MACE-MPA-0 (machine-learned potential) gives monoclinic Ni2Zr3HfGe2Si2 (Cm, no. 8) (-4.5% equibiaxial strain in (010)) an energy relative to the unstrained cell of 58.17 meV/atom and a mean in-plane stress, positive in tension of -13.11 GPa.
PET-OMat-S (machine-learned potential) gives hexagonal Ga2Ni3Sc (P6_3/mmc, no. 194) (-2% axial strain in the [0001] direction) an energy relative to the unstrained cell of 2.575 meV/atom and a uniaxial stress, positive in tension of -3.082 GPa.
r²SCAN gives BaCu2S2 (I4/mmm) (+3.6% shear strain between [001] and [100]) an energy relative to the unstrained cell of 2.263 meV/atom and a shear stress of 1.011 GPa.
PET-OMat-S (machine-learned potential) gives Zr3Ga3Al2 (Pmmm) (+1.5% biaxial strain in the (100) plane, other dimensions held) an energy relative to the unstrained cell of 5.891 meV/atom and a mean in-plane stress, positive in tension of 3.233 GPa.
PET-OMat-S (machine-learned potential) predicts that Mn3Sn (P63/mmc) (+1.2% shear strain between [0001] and [1-100]) has an energy relative to the unstrained cell of 0.458 meV/atom and a shear stress of 0.947 GPa.
GGA-PBEsol gives orthorhombic InAgTeS (I2_12_12_1, no. 24) (-1% axial strain in the [100] direction) an energy relative to the unstrained cell of 0.201 meV/atom and a uniaxial stress, positive in tension of -0.220 GPa.
MACE-MPA-0 (machine-learned potential) gives tetragonal Bi2O2Te (I4/mmm, no. 139) (shear strain of +4.5% between the [100] and [001] directions) an energy relative to the unstrained cell of 3.040 meV/atom and a shear stress of 1.012 GPa.
r²SCAN gives Rh2O3(II)-type Fe2O3 (Pbcn) (-2.25% biaxial strain in the (100) plane) (remark: doubtful) an energy relative to the unstrained cell of 10.05 meV/atom.
CHGNet 0.3.0 (machine-learned potential) predicts that Ni2Fe (P2/m) (+3.6% shear strain between [010] and [001]) has an energy relative to the unstrained cell of 1.443 meV/atom and a shear stress of 1.200 GPa.
r²SCAN gives rhombohedral Al5In2Sb6As (R3m, no. 160) (-3% equibiaxial strain in (0001)) an energy relative to the unstrained cell of 20.70 meV/atom and a mean in-plane stress, positive in tension of -3.821 GPa.
PET-OMAD-S (machine-learned potential) gives tetragonal Ga6PdBa (P4/mmm, no. 123) (+1% equibiaxial strain in (001)) an energy relative to the unstrained cell of 1.376 meV/atom and a mean in-plane stress, positive in tension of 1.100 GPa.
r²SCAN predicts that hexagonal ZnCdSSe (P6_3mc, no. 186) (-2% equibiaxial strain in (10-10)) has an energy relative to the unstrained cell of 6.216 meV/atom and a mean in-plane stress, positive in tension of -1.952 GPa.
MACE-MPA-0 (machine-learned potential) predicts that tetragonal CuRuW (I4mm, no. 107) (-1% equibiaxial strain in (110)) has an energy relative to the unstrained cell of 4.648 meV/atom and a mean in-plane stress, positive in tension of -5.594 GPa.
GGA-PBEsol gives In3GaAs2Sb2 (Pmm2) (-1% uniaxial strain along [010]) an energy relative to the unstrained cell of 0.600 meV/atom and a uniaxial stress, positive in tension of -0.558 GPa.
MS-PBEl predicts that SrHOCl (P63mc) (+2.25% biaxial strain in the (11-20) plane, other dimensions held) has an energy relative to the unstrained cell of 3.525 meV/atom and a mean in-plane stress, positive in tension of 1.436 GPa.
vdW-DF-C09 predicts that monoclinic Ba2Ge2AsP3 (C2, no. 5) (+0.8% axial strain in the [001] direction) has an energy relative to the unstrained cell of 0.375 meV/atom and a uniaxial stress, positive in tension of 0.580 GPa.
MACE-MPA-0 (machine-learned potential) predicts that monoclinic Co4TiZr3Ge4 (Pm, no. 6) (+2.4% axial strain in the [100] direction) has an energy relative to the unstrained cell of 4.611 meV/atom and a uniaxial stress, positive in tension of 3.978 GPa.
HSE gives Ag2CuAl4 (R3m) (-1% biaxial strain in the (0001) plane) an energy relative to the unstrained cell of 1.838 meV/atom and a mean in-plane stress, positive in tension of -1.977 GPa.
GGA-PBEsol predicts that orthorhombic Hg4CdSe3STe (C222_1, no. 20) (+2% equibiaxial strain in (010)) has an energy relative to the unstrained cell of 2.777 meV/atom and a mean in-plane stress, positive in tension of 0.731 GPa.
SevenNet-l3i5 (machine-learned potential) gives monoclinic HgPb2S2Cl2 (C2/m, no. 12) (+3% equibiaxial strain in (001)) an energy relative to the unstrained cell of 6.590 meV/atom and a mean in-plane stress, positive in tension of 1.019 GPa.
PET-MAD-S 1.6+D3(BJ) (machine-learned potential) gives orthorhombic Mg3Cd2S3Se2 (Imm2, no. 44) (+0.8% equibiaxial strain in (010)) an energy relative to the unstrained cell of 0.899 meV/atom and a mean in-plane stress, positive in tension of 0.718 GPa.
PET-MAD-S 1.6 (machine-learned potential) predicts that orthorhombic Ti2CaO4 (Cmcm, no. 63) (+1% biaxial strain parallel to (001), zero out-of-plane strain) has an energy relative to the unstrained cell of 2.607 meV/atom and a mean in-plane stress, positive in tension of 3.845 GPa.
LDA gives Ca3SiO (Imma) (-1% uniaxial strain along [100]) an energy relative to the unstrained cell of 0.865 meV/atom and a uniaxial stress, positive in tension of -1.425 GPa.
BLYP+D3(BJ) predicts that Hg2Cd3Te5 (R3m) (+2% biaxial strain in the (11-20) plane, other dimensions held) has an energy relative to the unstrained cell of 7.239 meV/atom and a mean in-plane stress, positive in tension of 1.637 GPa.
PET-OMat-S (machine-learned potential) predicts that triclinic V2CuO6 (P-1, no. 2) (-1.6% equibiaxial strain in (001)) has an energy relative to the unstrained cell of 2.095 meV/atom and a mean in-plane stress, positive in tension of -1.518 GPa.
rev-vdW-DF2 predicts that monoclinic Ge2BiSc3Te8 (Pm, no. 6) (+0.5% axial strain in the [010] direction) has an energy relative to the unstrained cell of 0.125 meV/atom and a uniaxial stress, positive in tension of 0.272 GPa.
MACE-MPA-0 (machine-learned potential) predicts that monoclinic PuNaKCl6 (Cm, no. 8) (+3% equibiaxial strain in (001)) has an energy relative to the unstrained cell of 1.950 meV/atom and a mean in-plane stress, positive in tension of 0.305 GPa.
PET-OMat-S (machine-learned potential) gives rhombohedral NiCoGe2Si2 (R3m, no. 160) (+3% biaxial strain parallel to (0001), zero out-of-plane strain) an energy relative to the unstrained cell of 21.21 meV/atom and a mean in-plane stress, positive in tension of 7.521 GPa.
rigid-ion Morse (force field) gives BaCa3Ge4O12 (Pm) (-3.6% biaxial strain in the (100) plane) (remark: doubtful) an energy relative to the unstrained cell of 41.61 meV/atom and a mean in-plane stress, positive in tension of -17.90 GPa.
r²SCAN+D3(BJ) predicts that trigonal PtSn2S3Se3 (P3m1, no. 156) (-1.6% equibiaxial strain in (0001)) has an energy relative to the unstrained cell of 6.356 meV/atom and a mean in-plane stress, positive in tension of -2.781 GPa.
EAM (force field) gives orthorhombic Ag3Pt5 (Amm2, no. 38) (+1% equibiaxial strain in (001)) an energy relative to the unstrained cell of 2.614 meV/atom and a mean in-plane stress, positive in tension of 2.757 GPa.
PET-MAD-S 1.6+D3(BJ) (machine-learned potential) gives tetragonal Hg4CdSe5 (I-4, no. 82) (-1.5% equibiaxial strain in (001)) an energy relative to the unstrained cell of 1.197 meV/atom and a mean in-plane stress, positive in tension of -0.436 GPa.